Computed values

r²SCAN shifted to the HSE06 gap gives O4 P1 Y1 [P2$_{1}$/c] an index of refraction for b-polarized light (589 nm) of 1.77, an index of refraction at 589 nm for light polarized perpendicular to the ab-plane of 1.78 and a real part of the refractive index for E ∥ a at 589 nm of 1.81. In the lab, O4 P1 Y1 (xenotime, I41/amd) shows a refractive index of 1.721 (at 589 nm, in the basal plane).
r2SCAN predicts that K3Mo2O6F3 [P63/mmc] has a basal-plane hole effective mass of 2.9 m_0 and an effective mass of holes in the c direction of 11 m_0.
HSE06 predicts that Ca1 Cu1 Sb1 [P-6m2] has a calculated fundamental gap including spin–orbit effects of 0.00 eV.
r²SCAN+rVV10 gives F4 H6 N2 Sn1 [P2$_{1}$/c] a shear modulus of 12.1 GPa, a tensile modulus of 31.6 GPa, a negative ratio of transverse to axial strain of 0.31, a ρ of 3.24 g cm⁻³, a K of 22.1 GPa and a universal anisotropy index A^U of 3.0.
r²SCAN+U predicts that Ba$_{2}$FeCmO$_{6}$ [Fm-3m] has a magnitude of the spin contribution to the iron magnetic moment in the presence of SOC of 3.71 Bohr magnetons, an absolute local spin moment on curium including SOC of 5.30 Bohr magnetons and a net spin moment with SOC of 9.83 μB per formula unit.
r²SCAN + SOC predicts that NaCl3 [Pnma] has a VB spin splitting of 0.00 meV, a k-linear spin-splitting coefficient of the valence band of 0.00 eV Å, a SOC-induced conduction-band spin splitting of 0.00 meV and a spin-splitting parameter α of the conduction band of 0.00 eV Å.
r2SCAN predicts that Au1 Co1 Sn4 [P4/mmm] has a 450 nm reflectance of 61 %, a 550 nm reflectance of 61 %, a 633 nm reflectance of 59 % and a 650 nm reflectance of 60 %.
r2SCAN gives Cu1 P2 Sc6 [P-62m] an imaginary part of the interband dielectric function at 0.5 eV of 26, an imaginary part of the interband dielectric function at 0.75 eV of 17, an imaginary part of the interband dielectric function at 1 eV of 29, an imaginary part of the interband dielectric function at 1.25 eV of 23, an imaginary part of the interband dielectric function at 1.5 eV of 22 and an imaginary part of the interband dielectric function at 2 eV of 12.
r2SCAN predicts that Cd1 S2 Zn1 [Pmc2$_{1}$] has a second-order elastic constant C$_{11}$ of 98.9 GPa, a second-order elastic constant C$_{12}$ of 53.5 GPa, a second-order elastic constant C$_{13}$ of 43.6 GPa, a second-order elastic constant C$_{22}$ of 104 GPa, a second-order elastic constant C$_{23}$ of 48.4 GPa and a second-order elastic constant C$_{33}$ of 120 GPa.
HSE06 gives BaLaCl4 [C2/c] a calculated E$_{gap}$ of 0.0 eV.
r2SCAN predicts that Ge2 Si1 Sr5 [I4/mcm] has a 4d-projected local density of states at the Fermi level per eV per strontium atom of 0.20, a 4s-projected local density of states at the Fermi level per eV per germanium atom of 0.007, a 4p-projected local density of states at the Fermi level per eV per germanium atom of 0.38 and a 3p-projected local density of states at the Fermi level per eV per silicon atom of 0.073.
r2SCAN gives Ag3 F12 La1 [R-3c] an electron effective mass m$_{n}$* (density of states) of 28 m_0, an electron effective density of states (Nc) at room temperature of 3.8e+21 per cm³, an energy separation to the next conduction band of 0.00 eV, a hole eff. mass of 13 m_0, an effective hole mass for density of states calculations of 21 m_0 and an effective density of states at the valence band edge at room temperature of 2.5e+21 per cm³.